Simulation summary

We ran r2SCAN on a near-interface V_C for SiO2 on polar-face 4H-SiC (model 3) (1.2 Å into the 4H-SiC from interface 1, the Si face, (0001), of 4H-SiC against SiO2, at a site bonded to 4 Si, Fermi level at the VBM of 4H-SiC, against graphite) (remark: one site in one model; not converged with the cell's size; not checked against measurements) and found that its formation energy, charge state -2 is 9.03 eV.
When the SiH2OC(CH3)(CHC(CH3)(O)) surface species on Ir(100) is calculated with rev-vdW-DF2 (remark: this method missed its lab check), the E_f (vs. CH4(g), H2O(g), SiH4(g), H2(g)) is 1.65 eV.